First-principles data

At the r²SCAN level, H4MnNBr3 [P6_3, no. 173] (remark: not the ground state) shows a largest spin moment on one atom of 4.508 μB.
At the HSE06 level, BiY2O2 [I4/mmm, no. 139] (uniaxial [100] strain of +3.6%) shows a calculated band gap of 0.0 eV. Experiment gives unstrained BiY2O2 (I4/mmm) a band gap of 0 eV (a metal, no gap).
At the DSH level, Na2MgSnS4 [I-42m] shows a calculated smallest direct gap of 4.098 eV.
At the evGW0@PBEsol level, Zn5MgS6 [C222, no. 21] shows a calculated smallest direct gap of 3.693 eV and a median energy of the optical transitions of 7.772 eV.
At the HSE06 level, MgLa2SiO6 [R-3] (-1.2% biaxial strain in the (0001) plane) shows a lattice constant a of 5.324 Å, a lattice constant c of 13.18 Å, a density of 6.561 g/cm³, a mean distance to the nearest neighbour of 1.944 Å, a shortest distance from La to its first shell of neighbours of 2.473 Å and a longest distance from La to its first shell of neighbours of 2.856 Å.
According to HSE06, ScKO2 [P6_3/mmc, no. 194] (under 10 GPa pressure) has an elastic constant C33 of 269.0 GPa, an elastic constant C44 of 63.53 GPa, a Poisson's ratio (Hill average) of 0.268, a longitudinal speed of sound in a polycrystal of 8.265 km/s, a transverse speed of sound in a polycrystal of 4.655 km/s and an elastic Debye temperature of 660.9 K.
At the r2SCAN+D3(BJ) level, C4H4N6S2 [C2/c, no. 15] (under 8 GPa pressure) shows a calculated band gap of 3.7 eV.
At the rev-vdW-DF2 level, SbSeBr [P6_3mc, no. 186] shows a bulk modulus of 24 GPa.
At the rev-vdW-DF2 level, ZrHfCu4Se6 [Pm, no. 6] (+1.6% axial strain along [010] at fixed cross-section) shows a calculated band gap of 0.4 eV.
According to PET-OMAD-S+D3(BJ) (machine-learned potential), AlCu2BSe4 [I-4, no. 82] has a bulk modulus of 89 GPa.
According to PET-OMat-S (machine-learned potential), Cr2Mo3 [P4/mmm, no. 123] (uniaxial [001] strain of -1.2%) has a volume of 14 Å³/atom.
According to PBEsol, In4Cu4AgPd3 [P3m1, no. 156] has a formation energy of -0.2 eV/atom.